Simulation summary

compound	space group	case	measured	method	remark	result
orthorhombic ZnTeO3	Pnma	-	ZnTeO3 (Pbca): formation enthalpy -717.4 kJ/mol, or -1.487 eV/atom (crystalline)	r2SCAN	-	energy of formation -1.26 eV/atom
hexagonal MoTc2C2	P63/mmc	(10-12) surface	-	r2SCAN	-	surface energy 3.33 J/m2
monoclinic LuTe2	C2/m	temperature: 300	-	HSE06	-	lattice thermal conductivity in its best direction at 300 K by the Boltzmann equation in HSE06 4.14 W/(m K); mean lattice thermal conductivity with one isotope of each element at 300 K by the Boltzmann equation in HSE06 3.08 W/(m K); share of the heat-carrying phonons' scattering that is by four-phonon collisions at 300 K by the Boltzmann equation in HSE06 11.6 %; free path beyond which half of the heat is carried at 300 K by the Boltzmann equation in HSE06 27.9 nm; lattice thermal conductivity along a at 300 K by the Boltzmann equation in HSE06 1.17 W/(m K); lattice thermal conductivity along b at 300 K by the Boltzmann equation in HSE06 4.14 W/(m K)
BaLaPd2O4	P4/mmm	-	-	r2SCAN	-	shear modulus 56 GPa; Young's modulus 145 GPa
tetragonal MgGeTeO6	P42nm	(110) surface	-	r2SCAN	-	surface energy 1.29 J/m2
Zr8Re	C2/m	-	-	r2SCAN	-	energy of formation -0.05 eV/atom
SnBi2Sb2	P-3m1	(01-15) surface	-	r2SCAN	-	surface energy 0.31 J/m2
tetragonal CsRbMgGeTe4	I-4	-	-	r2SCAN+rVV10	-	volume 39.2 Å³/atom
CuIn2AsTe2	I-4m2	-	-	r2SCAN+rVV10	-	shear modulus 24 GPa; Young's modulus 62 GPa
monoclinic V2Mo2O11	C2/m	-	-	r2SCAN+U	-	density 3.85 g/cm³; energy above competing phases 27 meV/atom
CdGa4ON4	Imm2	temperature: 300	-	Boltzmann equation in PET-MAD, on a structure that the potential relaxed and DFT didn't	-	share of the lattice thermal conductivity that is tunnelling between modes at 300 K by the Boltzmann equation in a learned potential 0.61 %; share of the heat-carrying phonons' scattering that is by four-phonon collisions at 300 K by the Boltzmann equation in a learned potential 4.8 %; free path beyond which half of the heat is carried at 300 K by the Boltzmann equation in a learned potential 134.8 nm; lattice thermal conductivity along a at 300 K by the Boltzmann equation in a learned potential 49.63 W/(m K); lattice thermal conductivity along b at 300 K by the Boltzmann equation in a learned potential 28.76 W/(m K); lattice thermal conductivity along c at 300 K by the Boltzmann equation in a learned potential 36.50 W/(m K)
orthorhombic Li3Mg2Cu3Ge3	Imm2	-	-	r2SCAN+rVV10	-	volume 14.5 Å³/atom
orthorhombic NaNi2O4	Imma	-	-	r2SCAN+U	-	energy of formation -1.07 eV/atom
monoclinic TlSbO2	P2/c	-	-	r2SCAN with the gap of HSE06, with independent particles	-	film's extinction coefficient k at 248 nm 1.58; film's refractive index n at 248 nm 2.59
monoclinic Hf3TiNi4Ge4	Pm	(101) surface, NM calculation	-	r2SCAN	-	surface energy 2.06 J/m2
ZnGa2GeAs4	I-42m	carriers: both	-	PBEsol, with HSE06's band energies	-	size of the Seebeck coefficient with 10¹⁸ electrons per cm³, by that model 160 μV/K; electrons' density-of-states mass on HSE06's bands 0.09 mₑ; hole mobility from full matrix elements, along the best axis 660 cm²/(V s); hole mobility in the basal plane, where the crystal is tetragonal, trigonal or hexagonal 570 cm²/(V s); hole mobility along c, where the crystal is tetragonal, trigonal or hexagonal 660 cm²/(V s); weighted hole mobility, the mobility times the density-of-states mass to the power 3/2 150 cm²/(V s)
orthorhombic Cs7GaAs2	Immm	-	-	r2SCAN	-	net moment 0.00 μB/atom
kesterite Cu2ZnGeS4	I-4	temperature: 300	-	r2SCAN	-	lattice thermal conductivity in its best direction at 300 K by the Boltzmann equation in r2SCAN 8.47 W/(m K); mean lattice thermal conductivity with one isotope of each element at 300 K by the Boltzmann equation in r2SCAN 8.52 W/(m K); share of the heat-carrying phonons' scattering that is by four-phonon collisions at 300 K by the Boltzmann equation in r2SCAN 13.3 %; free path beyond which half of the heat is carried at 300 K by the Boltzmann equation in r2SCAN 157.2 nm; lattice thermal conductivity along a at 300 K by the Boltzmann equation in r2SCAN 8.47 W/(m K); lattice thermal conductivity along b at 300 K by the Boltzmann equation in r2SCAN 8.47 W/(m K)
orthorhombic InAl3P4	Pmn21	(110) surface	-	r2SCAN	-	surface energy 0.87 J/m2
monoclinic BeSi3B21P3	Pm	-	-	r2SCAN	-	volume 9.6 Å³/atom
RbIrTaO6	P4122	(101) surface	-	r2SCAN	may be polar	surface energy 0.85 J/m2
trigonal Mg2ZrS3	P-3m1	-	-	r2SCAN+rVV10	-	volume 17.4 Å³/atom
orthorhombic Ca3MgPd3	Cmcm	spin-orbit: if heavy	-	r2SCAN	-	resistivity at 300 K of a square wire 8 nm wide in r2SCAN, with any correction for spin-orbit coupling 26.5 μΩ cm
monoclinic AgFePt2O6	C2/m	-	-	r2SCAN+U	the magnetic order is undecided	largest atomic moment 4.00 μB; magnetisation 0.40 T; lead of parallel spins over the best other order 0.0 meV per magnetic atom
delafossite CuCoO2	R-3m	-	-	DD-r2SCANH with spin-orbit coupling	-	excess of the least direct gap over the band gap by DD-r2SCANH 0.76 eV
rhombohedral LiLuZn2Te4	R3m	(0001) surface	-	r2SCAN+rVV10	-	surface energy 0.38 J/m2
monoclinic TeSe2	C2/m	-	-	r2SCAN+rVV10	-	shear modulus 17 GPa; Young's modulus 42 GPa
tetragonal LuNi2B2C	I4/mmm	-	-	r2SCAN	-	bulk modulus 204 GPa
rhombohedral MgGa2GeN4	R-3	-	-	r2SCAN	-	density 3.53 g/cm³; cohesive energy 4.19 eV/atom
trigonal CuFe6Ga2Ge2Te6	P-3m1	-	-	r2SCAN	-	bulk modulus 35 GPa
orthorhombic BaCoN	Pnma	-	-	HSE06	-	calculated band gap 0.70 eV
CuGaGeSiAs4	I-4	-	-	HSE06	-	net moment 0.00 μB/atom